PBEsol run on Ti5Mo2C3N4 (space group Cm), +3% biaxial strain in the (001) plane, other dimensions held finished: density of states within about 0.4 eV of the Fermi energy = 0.441 states/eV per atom, mean in-plane stress (negative in compression) = 17.90 GPa
PBE run on intermetallic MoRu11 (space group R32), +1% uniaxial strain along [1-100] finished: density of states within about 0.4 eV of the Fermi energy = 0.906 states/eV per atom, ΔE vs. the undeformed cell = 1.931 meV per atom, applied uniaxial stress (σ > 0 for tension) = 4.387 GPa
PBE run on Nb5Ge3 (space group I4/mcm), +2% biaxial strain in the (001) plane finished: density of states within about 0.4 eV of the Fermi energy = 0.473 states/eV per atom, ΔE vs. the undeformed cell = 13.88 meV per atom, mean in-plane stress (negative in compression) = 6.367 GPa
AM05 run on titanium tantalum aluminum carbide TiTa7Al2C6 (space group P3m1), -1.5% biaxial strain in the (0001) plane finished: density of states within about 0.4 eV of the Fermi energy = 0.252 states/eV per atom
PBE+D3(BJ) run on NbW3Se6Te2 (space group Pm) (remark: doubtful) finished: density of states within about 0.4 eV of the Fermi energy = 0.281 states/eV per atom
PBE run on ordered W0.5Mo0.5N (space group Imm2), -1.2% uniaxial strain along [010] finished: density of states within about 0.4 eV of the Fermi energy = 0.548 states/eV per atom, ΔE vs. the undeformed cell = 2.618 meV per atom, applied uniaxial stress (σ > 0 for tension) = -6.811 GPa
r2SCAN run on Ti4FeS8 (space group C2/m) finished: density of states within about 0.4 eV of the Fermi energy = 0.461 states/eV per atom
PBEsol run on ordered Sn0.375Ge0.625 (space group Pm), at 2 GPa finished: density of states within about 0.4 eV of the Fermi energy = 0.081 states/eV per atom